Simulation summary

Compound; Space group; System; Method; Remark; Result
zinc-blende InP; F-43m; Be on In's site next to N on P's site, charge +2, Cs symmetry, local vibrational mode: the 2nd highest of 9 found about its light atoms; DFT-r2SCAN; -; "harmonic wavenumber 762 cm-1; harmonic wavenumber (64-site cell, one k-point) 766 cm-1; harmonic wavenumber (¹⁵N in place of ¹⁴N at the defect's N) 755 cm-1"
bare Re(0001) surface; -; ordered monolayer of the carboxylic acid C11H5F17O2 (R-COOH → RCOO* + ½ H2, R = 1H,1H,2H,2H-perfluorodecyl), packing density 3.81 molecules/nm², 1 per supercell; rev-vdW-DF2; "this kind of calculation missed its lab check; such changes were mostly too negative"; change in work function on coating 0.28 eV